tetragonal SnS (I4/m), (100) slab, 11.1 Å thick film; HISS; computed band gap 2.0 eV [experiment: bulk SnS (Pnma): band gap = 1.06 eV (single crystal, 300 K, indirect, XPS and IPES)]
tetragonal Ba₃Mg₄La (P4/mmm), calcium substituting for lanthanum, 1 out of 4; HSE06 hybrid DFT; density of states within about 0.4 eV of the Fermi energy 0.815 states/eV per atom
monoclinic PdSiS₂Se (C2/m), phosphorus substituting for selenium, 1 out of 6; rVV10; computed ε(lowest unoccupied) − ε(highest occupied) 0.339 eV
γ-LiFeO2 (I41/amd); DFT (PBEsol); density of states within about 0.2 eV of the Fermi energy 0.648 states/eV per atom; near-E_F spin polarization -48.10 %; maximum local spin moment 2.675 μB [experiment: ordered moment = 4.5 μB (tetragonal, for Fe, 77 K)]
tetragonal ordered Mg₀.₂Hg₀.₈O (I4/m); optPBE-vdW; density of states within about 0.4 eV of the Fermi energy 0.266 states/eV per atom
hexagonal HfTaB₄ (P6/mmm), vanadium substituting for hafnium, 1 out of 4; BEEF-vdW; density of states within about 0.4 eV of the Fermi energy 0.300 states/eV per atom; near-E_F spin polarization 4.65 %; net magnetic moment of the simulation cell (spin only) 0.719 μB; maximum local spin moment 0.576 μB
cubic UCu₅ (F4̄3m), neutral missing copper atom (16-fold site), simulation box of 24 atoms; DFT (PBEsol) (remark: doubtful: the cells may be in different spin or electronic states, so their differences needn't come from the stated change); net magnetic moment of the simulation cell (spin only) 6.328 μB
hexagonal MgNi₆As₄ (P6̄m2); DFT-LDA; density of states within about 0.4 eV of the Fermi energy 0.575 states/eV per atom